Relaxed structures from a DFT study of one Br atom on free-standing monolayer h-BN with a four-atom hole (one B and its three neighbours)

They can include metastable forms, forms that only their symmetry keeps from distorting, and reference structures, such as a clean host or a free molecule. Many lattices were held, and may come from another functional. Learned potentials proposed many of the starting structures, and made any amorphous part.

A sheet (35 B, 1 Br and 33 N atoms, net moment 1 μB), relaxed in r2SCAN+rVV10:
69
Lattice="14.9898 0 0 -7.4949 12.9816 0 0 0 14" pbc="T T F"
B 7.488 0.002 6.031
N 2.245 1.297 6.026
N 4.912 1.424 6.022
N 7.484 1.444 6.024
N 10.051 1.44 6.035
N 12.684 1.393 6.045
B 0.984 2.125 6.022
B 3.595 2.077 6.023
B 6.199 2.148 6.018
B 11.35 2.127 6.007
B -1.021 2.162 6.019
B 8.765 2.155 6.015
N 3.688 3.544 6.022
N -1.225 3.598 5.973
N 1.21 3.571 6.009
N 6.221 3.593 6.01
N 8.747 3.6 5.99
N 11.275 3.578 5.967
B -2.479 4.314 5.964
B -0.001 4.348 5.986
B 2.464 4.293 6.016
B 4.959 4.296 6.017
B 7.485 4.322 5.995
B 10.007 4.313 5.971
N -2.495 5.765 5.958
N 0.003 5.781 5.984
N 2.493 5.751 6.018
N 4.991 5.76 6.02
N 7.491 5.777 5.989
N 9.991 5.769 5.96
B -3.747 6.492 5.957
B -1.249 6.495 5.972
B 1.255 6.493 6.008
B 3.744 6.485 6.028
B 6.248 6.514 6.012
B 8.738 6.511 5.971
N -3.751 7.94 5.958
N -1.246 7.936 5.979
N 1.258 7.937 6.022
N 3.76 7.939 6.048
N 6.272 7.985 6.029
N 8.735 7.977 5.967
B -5 8.679 5.964
B -2.496 8.654 5.971
B 0.006 8.659 6.008
B 7.516 8.766 6.004
N -4.993 10.124 5.972
N -2.488 10.095 5.982
N 0.007 10.104 6.023
N 7.547 10.29 6.039
B -3.731 10.808 5.984
B -1.245 10.824 6.007
B -6.134 11.019 6.015
N -3.798 12.245 6.007
N -1.268 12.266 6.018
B -5.164 12.774 6.021
B -2.546 12.97 6.016
B 10.021 0.002 6.077
B 2.508 8.659 6.053
B 5.01 8.678 6.07
N 2.506 10.102 6.082
N 5.012 10.126 6.141
B 1.257 10.826 6.055
B 3.752 10.822 6.134
N 1.26 12.27 6.052
B 6.233 10.898 6.221
N 3.78 12.261 6.154
B 5.061 12.933 6.247
Br 6.214 12.259 8.043

A sheet (35 B, 1 Br and 33 N atoms, net moment 1 μB), relaxed in r2SCAN+rVV10:
69
Lattice="14.9898 0 0 -7.4949 12.9816 0 0 0 14" pbc="T T F"
N 12.689 1.415 5.93
N 10.063 1.454 5.937
B 11.356 2.149 5.925
B -1.004 2.175 5.941
B 8.776 2.169 5.935
N -1.209 3.61 5.934
N 8.762 3.613 5.922
N 11.288 3.595 5.911
B -2.463 4.327 5.921
B 7.499 4.334 5.94
B 10.02 4.328 5.913
N -2.476 5.776 5.925
N 7.507 5.787 5.944
N 10.009 5.781 5.91
B -3.728 6.503 5.916
B 8.755 6.521 5.924
N -3.73 7.949 5.92
N 8.756 7.983 5.925
B -4.979 8.686 5.924
B -2.475 8.664 5.94
N -4.971 10.129 5.936
N -2.467 10.105 5.946
B -3.711 10.816 5.947
B 7.503 0.013 5.968
B 10.031 0.016 5.978
N 2.26 1.305 5.984
N 4.927 1.433 5.969
N 7.498 1.455 5.95
B 1.002 2.134 5.971
B 3.61 2.086 5.98
B 6.213 2.159 5.958
N 1.226 3.581 5.977
N 3.704 3.553 5.986
N 6.236 3.603 5.957
B 2.481 4.304 5.992
B 4.974 4.307 5.981
B 0.017 4.36 5.961
N 0.022 5.792 5.971
N 2.511 5.763 6.008
N 5.008 5.77 6.001
B -1.23 6.506 5.951
B 1.275 6.505 6.001
B 3.763 6.498 6.02
B 6.265 6.524 5.99
N -1.225 7.947 5.959
N 1.279 7.949 6.019
N 6.291 7.993 6.031
B 0.027 8.67 5.991
B 7.537 8.77 5.99
N 0.029 10.116 5.989
B -1.225 10.834 5.967
B 1.28 10.837 6.011
B -6.114 11.018 6.013
N -3.782 12.253 5.971
N -1.252 12.276 5.967
N 1.275 12.282 5.987
N 3.797 12.276 6.012
B -5.148 12.779 5.993
B -2.531 12.98 5.968
B 5.052 12.963 5.981
N 3.781 7.951 6.05
B 2.53 8.671 6.051
B 5.032 8.692 6.092
N 2.532 10.117 6.06
N 7.573 10.282 6.065
B 3.783 10.833 6.106
N 5.038 10.137 6.209
B 6.282 10.873 6.414
Br 6.363 12.083 8.09

A sheet (35 B, 1 Br and 33 N atoms, net moment 1 μB), relaxed in r2SCAN+rVV10:
69
Lattice="14.9898 0 0 -7.4949 12.9816 0 0 0 14" pbc="T T F"
B 4.973 0.001 5.636
B 7.513 0.009 5.634
N 2.279 1.314 5.637
N 12.752 1.315 5.639
N 4.941 1.437 5.634
N 7.511 1.453 5.632
B -0.974 2.133 5.64
B 1.019 2.132 5.639
B 3.627 2.093 5.636
B 6.226 2.162 5.635
N -1.197 3.578 5.639
N 1.238 3.579 5.64
N 3.718 3.559 5.637
N 6.25 3.608 5.636
N 8.775 3.609 5.63
N 11.313 3.557 5.628
B -2.448 4.305 5.635
B 0.021 4.344 5.641
B 2.49 4.304 5.639
B 4.987 4.313 5.637
B 7.511 4.338 5.634
B 10.04 4.312 5.635
N -2.475 5.761 5.636
N 0.02 5.779 5.64
N 2.515 5.762 5.638
N 5.017 5.778 5.635
N 7.514 5.795 5.634
N 10.012 5.775 5.635
B -3.727 6.499 5.637
B -1.232 6.496 5.639
B 1.273 6.496 5.638
B 3.767 6.5 5.635
B 6.272 6.536 5.635
B 8.757 6.535 5.636
N -1.233 7.94 5.638
N 1.272 7.94 5.634
N -3.741 7.951 5.639
N 3.78 7.953 5.632
N 6.29 8.013 5.634
N 8.74 8.011 5.637
B -4.991 8.703 5.639
B -2.484 8.662 5.638
B 0.019 8.662 5.634
B 2.523 8.661 5.631
B 5.031 8.703 5.631
B 7.515 8.823 5.636
N -2.478 10.105 5.638
N 0.019 10.109 5.629
N 2.517 10.105 5.625
N -4.993 10.15 5.639
N 5.033 10.151 5.627
N 7.515 10.38 5.636
B -3.722 10.823 5.638
B -1.232 10.831 5.634
B 1.27 10.828 5.625
B 3.761 10.82 5.623
B -6.137 11.064 5.638
B 6.176 11.064 5.633
N -3.775 12.26 5.637
N -1.245 12.276 5.634
N 1.284 12.273 5.622
N 3.814 12.259 5.62
B -5.139 12.794 5.637
B 5.178 12.794 5.635
N 10.086 1.436 5.676
B 11.422 2.1 5.659
B 8.779 2.17 5.658
B 2.558 12.964 5.65
Br 10.049 1.435 8.38

A sheet (35 B, 1 Br and 33 N atoms, net moment 1 μB), relaxed in r2SCAN+rVV10:
69
Lattice="14.9898 0 0 -7.4949 12.9816 0 0 0 14" pbc="T T F"
N 8.734 3.603 6.227
N 11.259 3.614 6.218
B -2.473 4.337 6.249
B 7.467 4.311 6.236
B 9.994 4.326 6.204
N -2.486 5.783 6.242
N 7.486 5.763 6.218
N 9.995 5.771 6.186
B -3.737 6.497 6.214
B 8.743 6.491 6.194
N -3.731 7.94 6.231
N 8.759 7.944 6.199
B -4.977 8.671 6.231
N 4.888 1.413 6.332
N 7.467 1.445 6.325
N 10.03 1.458 6.347
B 3.554 2.054 6.337
B 6.171 2.138 6.308
B 8.738 2.163 6.294
B 11.306 2.187 6.302
N 3.667 3.529 6.329
N -1.224 3.636 6.297
N 1.194 3.586 6.342
N 6.204 3.583 6.275
B 2.444 4.287 6.343
B 4.936 4.276 6.303
B 0.004 4.374 6.314
N 4.983 5.746 6.315
N 0.013 5.809 6.32
B -1.236 6.512 6.294
B 6.241 6.486 6.281
N -1.224 7.95 6.321
N 6.277 7.958 6.33
B -2.475 8.658 6.287
B 7.546 8.697 6.285
N -4.961 10.105 6.275
N -2.46 10.091 6.313
B -3.706 10.801 6.302
N -3.793 12.225 6.337
B -5.192 12.735 6.345
B -2.56 12.958 6.345
B 7.478 0.005 6.376
N 2.199 1.27 6.353
N 12.625 1.483 6.425
B 0.929 2.119 6.351
B -0.982 2.204 6.369
N 2.493 5.755 6.361
B 1.265 6.508 6.366
B 3.742 6.475 6.366
N 3.771 7.935 6.432
N 1.281 7.957 6.413
B 0.025 8.67 6.387
N 0.034 10.115 6.416
N 7.596 10.192 6.41
B -1.228 10.826 6.367
B -6.08 11.024 6.354
N -1.265 12.265 6.367
N 1.262 12.281 6.443
B 9.999 0.026 6.471
B 5.021 8.647 6.457
B 2.528 8.671 6.472
N 2.546 10.125 6.548
B 1.277 10.838 6.476
N 5.047 10.106 6.66
B 3.788 10.842 6.658
N 3.78 12.3 6.67
B 12.411 0.163 6.799
B 6.346 10.668 6.788
Br 6.529 12.42 7.814
